Experimentally, Hf3Ge2 (P4/mbm) has a = 7.06, c = 3.72 Å (U3Si2 type).
Task: estimate the DFT-r2SCAN result for Hf3Ge2 (space group P4/mbm).
Answer: lattice constant a 7.115 Å, lattice constant c 3.702 Å, density 12.06 g/cm³, mean distance to the nearest neighbour 2.701 Å, shortest distance from Hf to its first shell of neighbours 2.729 Å and longest distance from Hf to its first shell of neighbours 2.843 Å

Q: What does DFT-PBE give for PtNi3Si8 (space group R-3m)?
A: The density of states within about 0.4 eV of the Fermi level is 0.299 states/eV per atom.

Task: estimate the DFT-PBEsol result for spinel cadmium aluminum oxide (space group Fd-3m) (-1.6% uniaxial strain along [001]).
Answer: energy relative to the unstrained cell 0.988 meV/atom and uniaxial stress, positive in tension -1.763 GPa

Q: What does DFT-PBEsol give for hexagonal close-packed lutecium?
A: The density of states within about 0.2 eV of the Fermi level is 1.590 states/eV per atom and the mean Fermi velocity is 3.323 10⁵ m/s.